Simulation summary

Cu3Se4V (space group P-43m, no. 215), Br-on-Se substitution (Br(Se)) by hybrid DFT (HSE06) => (+/0) donor level above the valence band 0.20 eV, (+/0) donor level below the conduction band 1.53 eV, (0/−) acceptor level above the valence band 1.02 eV, (0/−) acceptor level below the conduction band 0.71 eV